Calculated properties

At the r2SCAN+rVV10 level, the band of the rock of CH3 bonded to Si (mixed with the antisymmetric Si-C stretch of CH3 bonded to Si; the 3rd highest in wavenumber of 3 such; 2 modes per cell) at the reacting site after the step SiMe3(NMe2) → SiMe3* + NMe2* on bare buckled-dimer Si(100)-p(2×2) surface (simulation cell of 1.2 nm²) (remark: not checked against measurements; this method's intensities are noisy on Si and Ge, and weak ones by twofold or more; the product may have lower forms) shows a surface-normal component of the infrared intensity per cell of 1.6 km/mol.
At the DFT-PBEsol level, the band of the antisymmetric Si-O stretch of O bonded to two Si (the higher in wavenumber of 2 such; one mode per cell) at the reacting site after the step O-H* + O-SiH3* → (O)2SiH2* + H2 (earlier: SiH3(NiPr2) binds at O-H and loses NiPr2 as HNiPr2) on amorphous SiO2 with 4.1 OH per nm² (1.5 nm² cell) (remark: not checked against measurements; one small patch, and a learned potential made the glass; the product may have lower forms) shows a surface-normal component of the infrared intensity per cell of 160 km/mol.